Computed values

a Sb2SeTe2(010) slab (Pm, #6) (14.7 Å film) was studied in HSE06, where its conduction band minimum below the vacuum level equals 4.47 eV. a SrCaPCl(110) slab (P4/mmm, #123) (12.1 Å film) was studied in HSE06, where its conduction band minimum below the vacuum level equals 2.26 eV. a MgZnNF(11-20) slab (P-6m2, #187) (3.5 Å film) was studied in HSEsol, where its conduction band minimum below the vacuum level equals 2.53 eV. Within HSE06, a sheet of Ge4H (with Br for the outermost H) is found to have a conduction band minimum below the vacuum level of 5.17 eV. Within r²SCAN, a rock salt barium oxide(001) slab (8.4 Å film) is found to have a conduction band minimum below the vacuum level of 0.79 eV. Measurements on BaO (Fm-3m) find an electron affinity of 1 eV (single crystal, approximate value, optical). Within PBE+D3(BJ), a zinc blende mercury selenide(110) slab (6.6 Å film) is found to have a conduction band minimum below the vacuum level of 4.65 eV. Within LDA, the (100) surface of CsNa3O2 (C2/m) (13.4 Å film) is found to have a conduction band minimum below the vacuum level of 1.37 eV. a Cu4OS(110) slab (P-43m, #215) (9.6 Å film) was studied in LAK, where its conduction band minimum below the vacuum level equals 5.01 eV. A sheet of Janus SnSSe (P3m1) (1 layer) was studied in r2SCAN+D3(BJ) (remark: doubtful), where its conduction band minimum below the vacuum level equals 5.36 eV. an In5GaN6(10-10) slab (P31m, #157) (15.6 Å film) was studied in HSE06, where its conduction band minimum below the vacuum level equals 4.50 eV. Within PBE, a CdHgTe2(11-20) slab (P3m1, #156) (4.6 Å film) is found to have a conduction band minimum below the vacuum level of 3.07 eV. Within PBE, a ScAlN2(010) slab (C2/m, #12) (4.5 Å film) is found to have a conduction band minimum below the vacuum level of 3.39 eV.